Computed values

adsorbate-free Mo (110) facet, surface Mo atom (bonded to 10 Mo, and to Cl of the adsorbate; level with the adsorbate-free surface's top heavy atom; one of 5 alike) beside reacted SiH2Cl2 (split into SiH2 (on Mo) and 2 × Cl (on Mo)), adsorbed at an areal density of 0.89/nm² by r²SCAN ΔSCF on r²SCAN+rVV10 geometries (remark: its lab check passed, but had no case like this; other products may be lower) → core-level Mo 3d5/2 binding energy (from the Fermi level, calibrated to one measured line) 227.76 eV, core-level Mo 3d5/2 binding-energy shift (relative to the substrate's own line) -0.14 eV, initial-state part of the Mo 3d5/2 shift (relative to the substrate's own line) 0.00 eV, final-state (screening) part of the Mo 3d5/2 shift (relative to the substrate's own line) -0.14 eV